First-principles data

At the harmonic transition-state theory on r2SCAN+rVV10//rev-vdW-DF2 level, the reaction Cu(acac)2* → Cu(acac)* + acac* on Al-terminated θ-CuAl2(001) precovered with 1.6 acac per nm² (1.83 nm² cell, acac: acetylacetonate) (remark: the same calculation in rev-vdW-DF2 missed its lab check on clean surfaces' barriers; the surface itself rearranges; the layer rearranges into a higher form than its reference, and a lower one may exist; an adsorbed state may be short-lived; it may split as it lands; the saddle has no imaginary mode on a rigid slab; the saddle is mainly another motion than the bond's breaking; may be too fast, as any rise to the separated fragments isn't counted) shows a log10 k<sub>fwd</sub> (s⁻¹) at 200 °C of 9.9, a log10 k<sub>fwd</sub> (s⁻¹) at 300 °C of 10.4 and a log10 k<sub>fwd</sub> (s⁻¹) at 400 °C of 10.8. According to harmonic transition-state theory on r2SCAN+rVV10//rev-vdW-DF2, CH<sub>3</sub>CH<sub>2</sub>I* → C<sub>2</sub>H<sub>5</sub>* + I* on Mo(110) precovered with 3.6 PF<sub>3</sub>/nm² (cell cross-section 1.12 nm^2) (remark: the same calculation in rev-vdW-DF2 missed its lab check on clean surfaces' barriers; further bonds break past the saddle) has a log10 k<sub>fwd</sub> (s⁻¹) at 200 °C of 12.1, a log10 k<sub>fwd</sub> (s⁻¹) at 300 °C of 12.2, a log10 k<sub>fwd</sub> (s⁻¹) at 400 °C of 12.2 and a log10 of the reverse rate coefficient in s⁻¹ per surface site at 300 °C, for unit coverages of the reacting species of -6.6. According to harmonic transition-state theory on r2SCAN+rVV10//rev-vdW-DF2, the elementary step AlCl₃* → AlCl₂* + Cl* on NiAl(110) (Al/Ni termination, CO precoverage 8.5 nm⁻²) (simulation cell of 0.94 nm² in the surface plane) (remark: the same calculation in rev-vdW-DF2 missed its lab check on clean surfaces' barriers; the barrier may be too high, as the path starts above the reactants' lowest state; the saddle has no imaginary mode on a rigid slab; may be too fast, as any rise to the separated fragments isn't counted) has a log10 k<sub>fwd</sub> (s⁻¹) at 200 °C of 6.5, a log10 k<sub>fwd</sub> (s⁻¹) at 300 °C of 7.4 and a log10 k<sub>fwd</sub> (s⁻¹) at 400 °C of 8.1. At the harmonic transition-state theory on rev-vdW-DF2 level, the reaction SiH3N(CH3)2* → N(CH3)2* + SiH3* on Si-terminated PtSi(011) (axes b < a < c) precovered with 15.8 Si per nm² (cell cross-section 1.58 nm^2) (remark: this method missed its lab check on clean surfaces' barriers; the surface itself rearranges; the search may have missed a lower arrangement of the layer; DFT didn't follow the whole path; may be too fast, as any rise to the separated fragments isn't counted) shows a log10 k<sub>fwd</sub> (s⁻¹) at 200 °C of 9.5, a log10 k<sub>fwd</sub> (s⁻¹) at 300 °C of 9.9, a log10 k<sub>fwd</sub> (s⁻¹) at 400 °C of 10.2 and a log10 of the reaction probability per gas-surface collision at 300 °C of -0.2. According to harmonic transition-state theory on r2SCAN+rVV10//rev-vdW-DF2, the reaction SiCl4* → SiCl3* + Cl* on Ru/Si-terminated CsCl-type RuSi(110) precovered with 16.5 Ru per nm² (0.97 nm² cell) (remark: the same calculation in rev-vdW-DF2 missed its lab check on clean surfaces' barriers; the program warned about an electronic state; the saddle is mainly another motion than the bond's breaking; may be too fast, as any rise to the separated fragments isn't counted; DFT didn't follow the whole path; further bonds break past the saddle) has a log10 k<sub>fwd</sub> (s⁻¹) at 200 °C of 11.6, a log10 k<sub>fwd</sub> (s⁻¹) at 300 °C of 11.8, a log10 k<sub>fwd</sub> (s⁻¹) at 400 °C of 11.8 and a log10 of the reaction probability per gas-surface collision at 300 °C of 0.0. According to harmonic transition-state theory on r2SCAN+rVV10//rev-vdW-DF2, SiH<sub>3</sub>N(CH<sub>3</sub>)<sub>2</sub>* → SiH<sub>2</sub>N(CH<sub>3</sub>)<sub>2</sub>* + H* over Si-terminated NiSi<sub>2</sub>(111) in the presence of 1.7 PF<sub>3</sub> per nm² (cell cross-section 1.15 nm^2) (remark: the same calculation in rev-vdW-DF2 missed its lab check on clean surfaces' barriers; an adsorbed state may be short-lived; the barrier may be too high, as the path starts above the reactants' lowest state; the saddle has no imaginary mode on a rigid slab; may be too fast, as any rise to the separated fragments isn't counted) has a log10 k<sub>fwd</sub> (s⁻¹) at 200 °C of 8.8, a log10 k<sub>fwd</sub> (s⁻¹) at 300 °C of 9.4 and a log10 k<sub>fwd</sub> (s⁻¹) at 400 °C of 9.8. At the harmonic transition-state theory on RPBE//rev-vdW-DF2 level, the reaction Ru(cymene)(chd)* → Ru(cymene)* + chd* on Ru(10-15) precovered with 5.9 CO per nm² (1.69 nm² cell, chd: 1,3-cyclohexadiene, cymene: p-cymene) (remark: an adsorbate's ring lies on the surface, and has nearly left its metal; may be too fast, as any rise to the separated fragments isn't counted; the reactant is unbound in this method, so this means little) shows a log10 k<sub>fwd</sub> (s⁻¹) at 200 °C of 9.2, a log10 k<sub>fwd</sub> (s⁻¹) at 300 °C of 10.0 and a log10 k<sub>fwd</sub> (s⁻¹) at 400 °C of 10.5. According to harmonic transition-state theory on rev-vdW-DF2, the reaction cyclo[CH2CH2CH2CHCHCH]* → chd* + H* on Mo/Si-terminated tetragonal MoSi2(110) (chd: 1,3-cyclohexadiene) (remark: this method missed its lab check on barriers) has a log10 k<sub>fwd</sub> (s⁻¹) at 200 °C of 9.1, a log10 k<sub>fwd</sub> (s⁻¹) at 300 °C of 9.7, a log10 k<sub>fwd</sub> (s⁻¹) at 400 °C of 10.2 and a log10 of the reverse rate coefficient in s⁻¹ per surface site at 300 °C, for unit coverages of the reacting species of 7.7. According to harmonic transition-state theory on RPBE//rev-vdW-DF2, the elementary step CpZrCl3* + Al(CH<sub>3</sub>)<sub>2</sub>* → CpZrCl2* + Al(CH<sub>3</sub>)<sub>2</sub>Cl* on ZrAl<sub>3</sub>(110) (D0_23, Al-terminated) (remark: the barrier may be too low, as DFT didn't follow the whole path) has a log10 k<sub>fwd</sub> (s⁻¹ per site, unit coverages) at 200 °C of 9.4, a log10 k<sub>fwd</sub> (s⁻¹ per site, unit coverages) at 300 °C of 9.9, a log10 k<sub>fwd</sub> (s⁻¹ per site, unit coverages) at 400 °C of 10.2 and a log10 of the reverse rate coefficient in s⁻¹ per surface site at 300 °C, for unit coverages of the reacting species of 4.9. At the harmonic transition-state theory on r2SCAN+rVV10//rev-vdW-DF2 level, the reaction SiH4* + Cl* → SiH3* + HCl* on Si-terminated Mo5Si3(110) (remark: the same calculation in rev-vdW-DF2 missed its lab check on barriers; only an estimate, as no saddle converged) shows a log10 k<sub>fwd</sub> (s⁻¹ per site, unit coverages) at 200 °C of -7.9, a log10 k<sub>fwd</sub> (s⁻¹ per site, unit coverages) at 300 °C of -4.2, a log10 k<sub>fwd</sub> (s⁻¹ per site, unit coverages) at 400 °C of -1.6 and a log10 of the reverse rate coefficient in s⁻¹ per surface site at 300 °C, for unit coverages of the reacting species of 5.6. According to harmonic transition-state theory on r2SCAN+rVV10//rev-vdW-DF2, the reaction Ir(MeCp)(cod)* + O* → Ir(cyclo[C(CH2)CHCHCHCH])(cod)* + OH* on Ir(211) precovered with 7.7 O per nm² (1.82 nm² cell, cod: 1,5-cyclooctadiene) (remark: the same calculation in rev-vdW-DF2 missed its lab check on clean surfaces' barriers; an adsorbed state may be short-lived; may be too fast, as any rise to the separated fragments isn't counted) has a log10 k<sub>fwd</sub> (s⁻¹ per site, unit coverages) at 200 °C of 0.6, a log10 k<sub>fwd</sub> (s⁻¹ per site, unit coverages) at 300 °C of 2.8 and a log10 k<sub>fwd</sub> (s⁻¹ per site, unit coverages) at 400 °C of 4.3. At the harmonic transition-state theory on r2SCAN+rVV10//rev-vdW-DF2 level, the reaction Hf(MeCp)* + H* → Hf* + MeCpH* on Si-terminated HfSi(210) (axes b < c < a) (MeCpH: 1-methylcyclopentadiene) (remark: the same calculation in rev-vdW-DF2 missed its lab check on barriers; only an estimate, as no saddle converged) shows a log10 k<sub>fwd</sub> (s⁻¹ per site, unit coverages) at 200 °C of -21.1, a log10 k<sub>fwd</sub> (s⁻¹ per site, unit coverages) at 300 °C of -15.0, a log10 k<sub>fwd</sub> (s⁻¹ per site, unit coverages) at 400 °C of -10.8 and a log10 of the reverse rate coefficient in s⁻¹ per surface site at 300 °C, for unit coverages of the reacting species of 7.8.